Simulation summary

According to r2SCAN+rVV10 with HSE06 band edges, the rhombohedral Ba3As2O8(0001)/monoclinic AlGa3N4(010) [wurtzite (11-20)] heterojunction has an E_v(Ba3As2O8) - E_v(AlGa3N4) of -1.87 eV and an E_c(Ba3As2O8) - E_c(AlGa3N4) of 0.664 eV. According to r2SCAN+rVV10 with HSE06 band edges, the cubic InSb(110)/cubic AlAs(110) heterojunction has an E_v(InSb) - E_v(AlAs) of 0.961 eV and an E_c(InSb) - E_c(AlAs) of -0.930 eV. At the r2SCAN+rVV10 with HSE06 band edges level, the tetragonal CaGeN2(001)/monoclinic La2Si2O7(011) heterojunction, coincidence cell 2 shows an E_v(CaGeN2) - E_v(La2Si2O7) of 2.58 eV and an E_c(CaGeN2) - E_c(La2Si2O7) of -0.359 eV. At the r2SCAN+rVV10 with HSE06 band edges level, the tetragonal Cu2CdSnTe4(001)/SiC(100) (F-43m) heterojunction shows an E_v(Cu2CdSnTe4) - E_v(SiC) of 2.07 eV and an E_c(Cu2CdSnTe4) - E_c(SiC) of 0.361 eV. According to r2SCAN+rVV10 with HSE06 band edges, the rhombohedral MgTiO3(0001)/hexagonal Al5C3N(0001) heterojunction has an E_v(MgTiO3) - E_v(Al5C3N) of -2.94 eV and an E_c(MgTiO3) - E_c(Al5C3N) of 0.0248 eV. At the r2SCAN+rVV10 with HSE06 band edges level, the cubic ZrO2(110)/rhombohedral RbDyO2(10-14) heterojunction, coincidence cell 2 (remark: 4f levels left out) shows an E_v(ZrO2) - E_v(RbDyO2) of 0.239 eV and an E_c(ZrO2) - E_c(RbDyO2) of 0.198 eV. According to r2SCAN+rVV10 with HSE06 band edges, the cubic K2Se(110)/orthorhombic FeP2(001) heterojunction, coincidence cell 2 has an E_v(K2Se) - E_v(FeP2) of -1.12 eV and an E_c(K2Se) - E_c(FeP2) of 0.226 eV. At the r2SCAN+rVV10 with HSE06 band edges level, the monoclinic BaBiO3(001)/tetragonal GdVO4(110) heterojunction (remark: 4f levels left out) shows an E_v(BaBiO3) - E_v(GdVO4) of 2.99 eV and an E_c(BaBiO3) - E_c(GdVO4) of -0.877 eV. At the r2SCAN+rVV10 with HSE06 band edges level, the tetragonal PbTiO3(100)/monoclinic Al2O3(100) heterojunction shows an E_v(PbTiO3) - E_v(Al2O3) of 1.20 eV and an E_c(PbTiO3) - E_c(Al2O3) of -2.58 eV. According to r2SCAN+rVV10 with HSE06 band edges, the rhombohedral GeSb2Te4(0001)/rhombohedral RbSmS2(10-11) heterojunction, coincidence cell 2 (remark: 4f levels left out) has an E_v(GeSb2Te4) - E_v(RbSmS2) of 1.18 eV and an E_c(GeSb2Te4) - E_c(RbSmS2) of -1.68 eV. At the r2SCAN+rVV10 with HSE06 band edges level, the rhombohedral RbDyO2(10-14)/tetragonal GeO2(110) heterojunction (remark: 4f levels left out) shows an E_v(RbDyO2) - E_v(GeO2) of 1.02 eV and an E_c(RbDyO2) - E_c(GeO2) of 2.31 eV. At the r2SCAN+rVV10 with HSE06 band edges level, the trigonal ZrSe2(0001)/hexagonal Sr3GaN3(0001) heterojunction shows an E_v(ZrSe2) - E_v(Sr3GaN3) of 0.0696 eV and an E_c(ZrSe2) - E_c(Sr3GaN3) of -0.506 eV. According to r2SCAN+rVV10 with HSE06 band edges, the InSe(0001) (P63/mmc)/rhombohedral NaInSe2(10-11) heterojunction, coincidence cell 2 has an E_v(InSe) - E_v(NaInSe2) of -0.123 eV and an E_c(InSe) - E_c(NaInSe2) of -0.782 eV. According to r2SCAN+rVV10 with HSE06 band edges, F-43m BeS(111)B on C2/c Y2SiO5(10-1) has an E_v(BeS) - E_v(Y2SiO5) of 2.87 eV and an E_c(BeS) - E_c(Y2SiO5) of 0.386 eV. At the r2SCAN+rVV10 with HSE06 band edges level, the cubic InP(110)/tetragonal LaCuOSe(102) heterojunction shows an E_v(InP) - E_v(LaCuOSe) of -0.0551 eV and an E_c(InP) - E_c(LaCuOSe) of -1.30 eV. According to r2SCAN+rVV10 with HSE06 band edges, P63/mmc MoS2(0001) on P42/mnm GeO2(100), fit 2 has an E_v(MoS2) - E_v(GeO2) of 3.36 eV and an E_c(MoS2) - E_c(GeO2) of 1.05 eV. At the r2SCAN+rVV10 with HSE06 band edges level, Cmc21 K2S3(010) on P21/c TaON(100) shows an E_v(K2S3) - E_v(TaON) of 1.09 eV and an E_c(K2S3) - E_c(TaON) of 0.384 eV. According to r2SCAN+rVV10 with HSE06 band edges, the orthorhombic Ag2GeS3(110)/monoclinic TaON(11-1) heterojunction has an E_v(Ag2GeS3) - E_v(TaON) of 1.09 eV and an E_c(Ag2GeS3) - E_c(TaON) of -0.369 eV. At the r2SCAN+rVV10 with HSE06 band edges level, I41/amd Mg2NF(001) on P42/mnm TiO2(100) shows an E_v(Mg2NF) - E_v(TiO2) of 1.65 eV and an E_c(Mg2NF) - E_c(TiO2) of 1.95 eV. At the r2SCAN+rVV10 with HSE06 band edges level, R-3c InBO3(10-14) on Fd-3m C(100) shows an E_v(InBO3) - E_v(C) of -2.34 eV and an E_c(InBO3) - E_c(C) of -2.88 eV. According to r2SCAN+rVV10 with HSE06 band edges, the cubic BaF2(110)/orthorhombic Cu2MgSiS4(010) heterojunction has an E_v(BaF2) - E_v(Cu2MgSiS4) of -3.63 eV and an E_c(BaF2) - E_c(Cu2MgSiS4) of 2.09 eV. At the r2SCAN+rVV10 with HSE06 band edges level, P3121 Se(10-10) on F-43m CdSe(111)A shows an E_v(Se) - E_v(CdSe) of 0.534 eV and an E_c(Se) - E_c(CdSe) of 0.719 eV. At the r2SCAN+rVV10 with HSE06 band edges level, the tetragonal HgCdTe2(001) [zincblende (100)]/trigonal Te(10-10) heterojunction shows an E_v(HgCdTe2) - E_v(Te) of -0.134 eV and an E_c(HgCdTe2) - E_c(Te) of -0.113 eV. At the r2SCAN+rVV10 with HSE06 band edges level, the monoclinic MnPS3(001)/rhombohedral CaCO3(0001) heterojunction shows an E_v(MnPS3) - E_v(CaCO3) of -0.0137 eV and an E_c(MnPS3) - E_c(CaCO3) of -4.16 eV. At the r2SCAN+rVV10 with HSE06 band edges level, the monoclinic Cu2SnS3(010)/cubic Na3OCl(110) heterojunction shows an E_v(Cu2SnS3) - E_v(Na3OCl) of 0.524 eV and an E_c(Cu2SnS3) - E_c(Na3OCl) of -2.53 eV. At the r2SCAN+rVV10 with HSE06 band edges level, the cubic RbCaF3(110)/tetragonal CuInSe2(101) heterojunction shows an E_v(RbCaF3) - E_v(CuInSe2) of -5.19 eV and an E_c(RbCaF3) - E_c(CuInSe2) of 2.79 eV. At the r2SCAN+rVV10 with HSE06 band edges level, the cubic NaCl(100)/orthorhombic YScO3(001) heterojunction, coincidence cell 2 shows an E_v(NaCl) - E_v(YScO3) of -2.07 eV and an E_c(NaCl) - E_c(YScO3) of -1.69 eV. At the r2SCAN+rVV10 with HSE06 band edges level, the rhombohedral Ba3Nb2O8(0001)/orthorhombic SrCO3(001) heterojunction shows an E_v(Ba3Nb2O8) - E_v(SrCO3) of 0.0465 eV and an E_c(Ba3Nb2O8) - E_c(SrCO3) of -0.166 eV. At the r2SCAN+rVV10 with HSE06 band edges level, P-3m1 Sm2O2S(0001) on P63mc ZnO(0001)A (remark: 4f levels left out) shows an E_v(Sm2O2S) - E_v(ZnO) of 0.943 eV and an E_c(Sm2O2S) - E_c(ZnO) of 2.35 eV. At the r2SCAN+rVV10 with HSE06 band edges level, Fm-3m NaI(100) on Fm-3m HfO2(111) shows an E_v(NaI) - E_v(HfO2) of 1.79 eV and an E_c(NaI) - E_c(HfO2) of 0.822 eV. According to r2SCAN+rVV10 with HSE06 band edges, the cubic Bi4Ge3O12(100)/cubic CaTe(100) heterojunction has an E_v(Bi4Ge3O12) - E_v(CaTe) of -2.56 eV and an E_c(Bi4Ge3O12) - E_c(CaTe) of -0.000975 eV. At the r2SCAN+rVV10 with HSE06 band edges level, the rhombohedral MgCN2(11-20)/triclinic CaGe2O5(10-1) heterojunction shows an E_v(MgCN2) - E_v(CaGe2O5) of 1.86 eV and an E_c(MgCN2) - E_c(CaGe2O5) of 2.22 eV.